First-principles data

intermetallic TiFeNiAl in F-43m, No. 216, +1.5% biaxial strain in the (001) plane by r²SCAN -> density of electronic states g(E) within roughly 0.2 eV on either side of the Fermi level 0.354 states/eV per atom, average v$_{F}$ 3.651 10⁵ m/s, spin polarization ratio near the Fermi energy 88.93 %, largest local magnetic moment (spin contribution) 1.232 μB, strain energy per atom 4.742 meV atom⁻¹, average in-plane stress (tensile positive) 4.146 GPa
Mo6CuAl in Pm-3 by HSE06 (remark: doubtful) -> density of electronic states g(E) within roughly 0.2 eV on either side of the Fermi level 0.346 states/eV per atom
C15b MgCu$_{4}$Sn, -1% biaxial strain in the (001) plane by PBEsol -> density of electronic states g(E) within roughly 0.2 eV on either side of the Fermi level 0.150 states/eV per atom, strain energy per atom 1.886 meV atom⁻¹, average in-plane stress (tensile positive) -2.189 GPa
PdTe5 in Cmmm, at 1.5 GPa by r²SCAN+rVV10 (remark: doubtful) -> density of electronic states g(E) within roughly 0.2 eV on either side of the Fermi level 0.344 states/eV per atom
Ta4CuPtAl4 in Amm2 by r²SCAN -> density of electronic states g(E) within roughly 0.2 eV on either side of the Fermi level 0.514 states/eV per atom
intermetallic NbRhCu$_{4}$ in F-43m, No. 216, at 9 GPa by PBEsol -> density of electronic states g(E) within roughly 0.2 eV on either side of the Fermi level 0.322 states/eV per atom
tantalum arsenide (TaAs) in R3m, No. 160 by PBEsol -> density of electronic states g(E) within roughly 0.2 eV on either side of the Fermi level 0.475 states/eV per atom, average v$_{F}$ 2.968 10⁵ m/s, orientationally averaged unscreened plasma frequency 3.134 eV, ħω_p,ab 3.510 eV, Drude ħω_p (c-axis component) 2.196 eV, orientation-averaged ρλ product 20.01 10⁻¹⁶ Ω m²
yttrium chromium nitride Y$_{2}$CrN in R-3m, No. 166, +1.5% biaxial strain in the (0001) plane by PBEsol+SOC -> density of electronic states g(E) within roughly 0.2 eV on either side of the Fermi level 0.965 states/eV per atom, largest local magnetic moment (spin contribution) 3.775 μB, magnitude of the largest atomic orbital magnetic moment 0.024 μB